DFT results

[DFT-HSE06] CdAg4 [Immm, no. 71]: volume = 18.3 Å³/atom
[r²SCAN+rVV10] Y2AsN [P4/mmm, no. 123], at 10 GPa: volume = 18.3 Å³/atom
[PET-OMat-S (machine-learned potential)] PbZnAg2S4 [I-4, no. 82], -0.5% biaxial strain in the (001) plane: volume = 24.3 Å³/atom
[GAM] HgCd4STe4 [R3m], +1.6% biaxial strain in the (0001) plane: volume = 37.0 Å³/atom